Calculated properties

BiSb<sub>3</sub>Se<sub>3</sub>Te<sub>3</sub> (Cm, monoclinic), neutral antimony-on-selenium antisite defect (Sb<sub>Se</sub>) (next to 3 Bi and 3 Sb), 30-site supercell by PBE+D3(BJ) => mean outward shift of the defect site's first shell of neighbours 0.027 Å, largest shift of a host atom 0.119 Å
rhombohedral Sb2Se3 (R-3m), sheet, 3 layers by PBE+D3(BJ) => cleavage energy 0.4 J/m2
CsSi (Cmcm, orthorhombic), neutral boron interstitial defect (B<sub>i</sub>), 36-site supercell by PBEsol (remark: doubtful) => density of states within about 0.4 eV of the Fermi level 0.450 states/eV per atom
AlIn<sub>2</sub>As<sub>3</sub> (I-4m2, tetragonal), (100) face, 4.2-Å-thick slab by PBEsol => surface energy 0.5 J/m2
GaIn<sub>2</sub>AsSb<sub>2</sub> (Cm, monoclinic) by PBEsol => volume 30 Å³/atom
MoWTaN<sub>3</sub> (R3, rhombohedral), neutral molybdenum-on-tantalum antisite defect (Mo<sub>Ta</sub>), 24-site supercell by r2SCAN => density of states within about 0.4 eV of the Fermi level 0.478 states/eV per atom
HfSeTe (P2/m), sheet, 2 layers by HSEsol => work function 5.0 eV
Al<sub>2</sub>Ga<sub>3</sub>Sb<sub>5</sub> (R3m, rhombohedral), (11-20) face, 4.4-Å-thick slab by PBE => surface energy 0.4 J/m2
SnGe<sub>3</sub>Si<sub>8</sub> (P3m1, trigonal), neutral germanium vacancy (V<sub>Ge</sub>) (site 2 of 3), relative to the pure elements, supercell of 36 atoms by MACE-MPA-0 (machine-learned potential) => formation energy 2.7 eV
Zn<sub>3</sub>Mg<sub>2</sub>S<sub>5</sub> (R3m, rhombohedral), (11-20) face, 7.7-Å-thick slab by WC => computed smallest direct gap 3.071 eV
AlScY<sub>2</sub>N<sub>4</sub> (R-3m, rhombohedral), (11-20) face, 6.6-Å-thick slab by PBE => ionization energy 3.3 eV
fluorite-type CoSi<sub>2</sub> (Fm-3m, cubic), (110) face, 7.5-Å-thick slab by PET-OMat-S (machine-learned potential) => surface energy 1.6 J/m2